Simulation summary

Q: What does DFT (r2SCAN) give for AgPtO<sub>3</sub> (Cmmm)?
A: The elastic shear modulus is 48 GPa and the Young's modulus is 133 GPa.

Task: estimate the DFT (r2SCAN) result for Zr<sub>6</sub>Pb<sub>3</sub>C<sub>4</sub> (P-6m2).
Answer: elastic shear modulus 74 GPa and Young's modulus 182 GPa

Q: What does DFT (r2SCAN) give for Ni<sub>29</sub>Al<sub>5</sub>P<sub>5</sub> (Pmmm)?
A: The elastic shear modulus is 97 GPa and the Young's modulus is 253 GPa.

Task: estimate the DFT (r2SCAN) result for Co8NiCu6 (P3m1).
Answer: elastic shear modulus 81 GPa and Young's modulus 213 GPa

Task: estimate the r2SCAN+rVV10 result for BaSr2Si3N6 (P21/c).
Answer: elastic shear modulus 37 GPa and Young's modulus 101 GPa

Task: estimate the DFT (r2SCAN) result for CsTa26Nb4S4 (I4/mmm).
Answer: elastic shear modulus 42 GPa and Young's modulus 112 GPa

Q: What does DFT (PBEsol) give for BaHfZrOs<sub>3</sub>PdAl<sub>2</sub> (Pmmn)?
A: The elastic shear modulus is 42 GPa and the Young's modulus is 102 GPa.

Q: What does DFT (r2SCAN) give for half-Heusler NbIrSn?
A: The elastic shear modulus is 78 GPa and the Young's modulus is 206 GPa.

Q: What does DFT (r2SCAN) give for Ba2Cd3O5 (C2/m)?
A: The elastic shear modulus is 41 GPa and the Young's modulus is 109 GPa.

Q: What does DFT (r2SCAN) give for Ag<sub>3</sub>Mg<sub>6</sub>ZnAl<sub>2</sub>Te<sub>12</sub> (I-42m)?
A: The elastic shear modulus is 10 GPa and the Young's modulus is 27 GPa.

Task: estimate the r2SCAN+U result for wilhelmkleinite (ZnFe<sub>2</sub>(AsO<sub>4</sub>)<sub>2</sub>(OH)<sub>2</sub>).
Answer: elastic shear modulus 51 GPa and Young's modulus 130 GPa

Q: What does DFT (r2SCAN) give for FeCo<sub>8</sub> (I4/mmm)?
A: The elastic shear modulus is 81 GPa and the Young's modulus is 215 GPa.